Computed values

gas-phase dissociative ionization e⁻ + InCl2(OtBu) → InCl(OtBu)⁺ + Cl + 2 e⁻; r2SCAN-D4//ωB97X-D3(BJ) (remark: not checked against measurements); thermochemical threshold energy at 0 K: 11.08 eV
lone copper atom on a free-standing one-layer 1H-WS2 membrane with a small pore of two neighbouring missing S columns, at the top of the penetration barrier; r2SCAN+rVV10; distance from the sheet's mid-plane: 0.00 Å; Bader charge of Cu: 0.00 e; Hirshfeld moment of Cu: 0.09 μB; net spin moment: 1 μB; shortest Cu-W distance: 2.27 Å; shortest Cu-S distance: 2.44 Å
polar orthorhombic (Pca21) HfO2 with Gd on 3.12% of the cation sites and Nb on 3.12% of the cation sites, stress-free, one quasi-random Hf30GdNbO64 cell, uniform polarization reversal with oxygen crossing the cation planes, through Pbcm; HSE06 on r2SCAN+rVV10 geometries (remark: 4f levels left out); calculated band gap (at the transition state): 4.80 eV
Al(C2H5)Cl(a) → AlCl(a) + C2H5(a) at the Al-terminated Al3Ti(110) surface; rev-vdW-DF2 (remark: this method puts whole depositions too far uphill); reaction energy (each species adsorbed separately): 0.46 eV
SiH3 on Cu(111), slab cell with a surface area of 0.9 nm²; RPBE//rev-vdW-DF2; mean formation energy per adsorbate (7.8 per nm², against SiH4(g) and H2(g)): 0.38 eV
neutral V atom interacting with a neutral Sb atom in vacuum, ΔE = E_pair − ΣE_atom, lowest electronic state identified; scalar-relativistic LDA (remark: not checked against measurements); interaction energy (2 Å apart): -1.478 eV; interaction energy (2.2 Å apart): -2.890 eV; interaction energy (2.4 Å apart): -3.167 eV
the reaction RhCl(PF3)2* + AlI2* → Rh(PF3)2* + AlClI2* on Al/Rh-terminated RhAl(110); harmonic transition-state theory on optB88-vdW//rev-vdW-DF2 (remark: the same calculation in rev-vdW-DF2 missed its lab check on barriers; a pose with a barely broken bond is lower; only an estimate, as no saddle converged); log10 of the backward rate constant in s⁻¹ (300 °C, per site at unit coverages): 4.9
vacancy-compensated Gd-doped HfO2 (monoclinic, P21/c) with 6.25% Gd on cation sites and 1.56% vacancies on O sites, epitaxially strained to the (111) plane of the polar phase at -1% biaxial strain, in its own lowest-energy orientation, single Hf30Gd2O63 SQS; r²SCAN (remark: not checked against measurements; the monoclinic phase is strongly distorted); shortest edge of the pseudocubic cell: 5.082 Å; middle edge of the pseudocubic cell: 5.178 Å; longest edge of the pseudocubic cell: 5.374 Å
m-HfO2, vacancy–silicon complex (Vac_O–Si_Hf), charge -1, spin 1/2, on the O site with 3 Hf at a mean 2.08 Å, about C1 symmetry, nucleus: O with 1 Si at 1.74 Å and 2 Hf at 2.09 to 2.13 Å, 1.74 Å from the atom with the most spin; r2SCAN on HSE06 geometries; net spin on the atom (in its Voronoi cell): 0.030 electrons
monoclinic HfO2, space group P21/c, with Sn substituted on 6.25% of the cation sublattice, epitaxially strained to the (111) plane of the polar phase at 0% biaxial strain, in its own lowest-energy orientation, single Hf30Sn2O64 SQS; r2SCAN+rVV10 (remark: not checked against measurements; the monoclinic phase is strongly distorted); shortest edge of the pseudocubic cell: 5.042 Å; middle edge of the pseudocubic cell: 5.162 Å; longest edge of the pseudocubic cell: 5.391 Å
InGaZnO4 [P2/m], interstitial gallium (Ga_i), ordered cation arrangement, most stable geometry at each charge q; HSE (remark: the same atoms are lower as another defect; not checked against measurements); change in formation energy at a hydrostatic volume change of -1.5% (charge +3, Fermi level at the valence band top): 390 meV; change in formation energy at a hydrostatic volume change of +1.5% (charge +3, Fermi level at the valence band top): -373 meV; change in formation energy at -2% biaxial strain in the (001) plane (charge +3, Fermi level at the valence band top): -564 meV; change in formation energy at +2% biaxial strain in the (001) plane (charge +3, Fermi level at the valence band top): 529 meV; change in formation energy at -1% strain under uniaxial stress along [100] (charge +3, Fermi level at the valence band top): -50 meV; change in formation energy at +1% strain under uniaxial stress along [100] (charge +3, Fermi level at the valence band top): 43 meV
amorphous SiO2 with a free OH coverage of 1.4 per nm², ligand transfer O* + SF4 → O-SF3* + F*, which hands F to a top Si atom (originally bonded to 4 O), 1.45 nm² slab cell; transition-state theory on ωB97M-V//r2SCAN+rVV10 (remark: not checked against measurements; one patch of a glass that a learned potential made; the site is in a strained three-membered ring; the surface is metastable, as it has a lower form); log10 of the rate of crossing the barrier in s⁻¹ (from the gas at 1 Torr, per free site, 150 °C): -1.0; log10 of the rate of crossing the barrier in s⁻¹ (from the gas at 1 Torr, per free site, 250 °C): -0.8; log10 of the rate of crossing the barrier in s⁻¹ (from the gas at 1 Torr, per free site, 350 °C): -0.6; log10 of the rate constant of crossing the barrier in s⁻¹ (from the adsorbed state, 150 °C): 5.0; log10 of the rate constant of crossing the barrier in s⁻¹ (from the adsorbed state, 250 °C): 6.2; log10 of the rate constant of crossing the barrier in s⁻¹ (from the adsorbed state, 350 °C): 7.0
polar orthorhombic (Pca21) Hf0.75Zr0.25O2 with uncompensated vacancies on 4.69% of the O sites, stress-free, one quasi-random Hf24Zr8O61 cell; r2SCAN+rVV10; effective coordination number of Hf: 6.6; mean bond length of Hf: 2.128 Å; effective coordination number of Zr: 5.9; mean bond length of Zr: 2.144 Å; effective coordination number of O: 3.4; mean bond length of O: 2.130 Å
wurtzite AlN with Ca on 4.17% of the cation sites and Ta on 2.08% of the cation sites, stress-free, one quasi-random Al45Ca2TaN48 cell, uniform polarization reversal through the layered hexagonal structure; r²SCAN (remark: the same calculation in r2SCAN+rVV10 missed its lab check; real films switch at far lower fields); intrinsic coercive field from the path's steepest slope (forward): 28.6 MV/cm; intrinsic coercive field from the path's steepest slope (backward): 28.7 MV/cm
acid ionization [Co(C6H6O7)(H2O)3](aq) ⇌ H⁺(aq) + [Co(C6H5O7)(H2O)3]⁻(aq), ligand, in any protonation state: citrate; LC-ωPBE-D3(BJ)/SMD//B3LYP-D4 with no outer waters and a literature proton hydration energy (remark: the same calculation in ωB97M-V/SMD missed its lab check; the method's mean absolute error on like measurements is 4.1 log units); pKa at 25 °C: 4.9
near-interface arsenic vacancy at the Al2O3/In0.5Ga0.5As(001) interface with cation termination, cation-terminated In0.5Ga0.5As(001)/Al2O3, lower face, interface 2, 1.9 Å inside the In0.5Ga0.5As, 2 Ga + 2 In site coordination; HSE (remark: one site in one model; one charge is only metastable; the defect moves or rebonds away from this site; includes a wider rearrangement of the stack; this method missed its lab check); transition level above valence band of amorphous Al2O3 (-2/-3): 2.76 eV; transition level below conduction band of amorphous Al2O3 (-2/-3): 2.68 eV